Simulation summary

Calculations on TlGaSe2 (I4/mcm) with r2SCAN+rVV10 yield a mass per unit volume of 6.94 g/cm^3, a decomposition energy (negative if stable) of -81 meV/atom and an E_coh per atom of 3.37 eV/atom. Experimentally, it has a density of 6.72 g/cm³ (TlSe type, high-pressure form II, directly measured density).
With r2SCAN+rVV10, we obtain for Sn₄SrTe₅ (No. 87) a heat of formation of -0.61 eV/atom.
With r2SCAN meta-GGA, we obtain for K₂Na₄Te₅ (No. 71) a calculated bandgap energy of 0.39 eV.
With r2SCAN+rVV10, we obtain for CaPbTe₂ (No. 123) a lowest optic-mode frequency ω_opt,min of 35 cm-1 and a maximum phonon frequency ω_max at Γ (with NAC) of 176 cm-1.
With r2SCAN+rVV10, we obtain for Cd₂Cl₇Li₃ (No. 2) a net magnetic moment μ of 0.00 μB per atom.
With rev-vdW-DF2, we obtain for BaBr₆Pd (No. 149) a mean atomic volume of 37.4 A^3/atom.
With r2SCAN+rVV10 with independent particles and HSE06's gap, at long wavelengths, we obtain for Al₆Ge₄Mg₆S₁₉ (No. 6) (gap: HSE06, wavelength: 589, thickness: 500) a static refractive index in the independent-particle approximation of 2.34 and a zero-frequency birefringence at the independent-particle level of 0.046.
Calculations on HfGeTe (P4/nmm) with r2SCAN+D4, for the best-conducting or the mean polarisation yield an E_pl of the lowest plasmon mode (best-conducting or average polarization) of 18.27 eV.